Simulation summary

Ti5Si3 (P63/mcm), spin-orbit: if heavy; r²SCAN; minimum over directions of the phonon-limited resistivity ρ at 300 K (r2SCAN, with SOC correction if any) 30.14 uOhm cm; ratio of worst-direction to best-direction resistivity in r2SCAN, after any SOC correction 2.08; electrical resistivity due to phonon scattering at 77 K in the Ziman approximation, using r2SCAN with any correction for spin-orbit interaction 4.91 uOhm cm; (1/ρ)(dρ/dT) of the phonon-limited resistivity at 300 K in r2SCAN with any SOC correction 0.392 % per K; Drude momentum relaxation time of electrons at 300 K in r2SCAN, with any spin-orbit coupling correction included 16.2 fs; Drude plasma energy at the r2SCAN level, with any correction for the spin-orbit interaction 2.56 eV
ordered Sn0.5Ge0.5Te (R3m); r²SCAN; heat of formation -0.15 eV per atom
KMgPO4 (P6_3); GGA-PBEsol; V/N 14.9 A^3/atom
ZrNb7 (R-3m); r²SCAN; net magnetic moment μ 0.00 μ_B/atom
Sr21La6O26 (I4/mmm); r²SCAN; bulk modulus B0 95 GPa
C14H3F4 (P-6); r²SCAN; heat of formation -0.54 eV per atom
Ag3Cd3Ga11Te20 (R3), temperature: 300; Boltzmann equation in PET-MAD, on a structure that the potential relaxed and DFT didn't; relative coherence contribution to the lattice thermal conductivity at 300 K (BTE, machine-learned potential) 13.87 %; fraction of the scattering of heat-carrying phonons arising from four-phonon (4ph) processes at 300 K in a Boltzmann transport calculation with a machine learning interatomic potential (MLIP) 12.1 %; phonon mean-free-path at a normalised accumulated thermal conductivity of 0.5 at 300 K (Peierls–Boltzmann equation, ML interatomic potential) 117.6 nm; BTE-calculated a-axis lattice thermal conductivity κL at T = 300 K using a machine learning potential (MLP) 0.69 W m-1 K-1; MLIP-based phonon thermal conductivity in the b direction at 300 K from Boltzmann transport theory 0.69 W m-1 K-1; lattice thermal conductivity along [001] at 300 K obtained by solving the BTE with MLIP force constants 0.84 W m-1 K-1
Cu4Se5S (Pmmn), (201) surface; r²SCAN; surface energy γ 0.32 J/m²